First-principles data

crystal & case & theory & remark & segregation energy relative to a substitutional site in bulk NiAl (negative = favorable segregation) [eV] \\
\hline
Ni_Al substitution at the CSL Σ7 (321)[$\bar{1}$11] symmetric tilt boundary in NiAl (CsCl structure) & substituting on the most open Al site, one antisite atom per 0.92 nm² & r2SCAN & not checked against measurements & -0.09 \\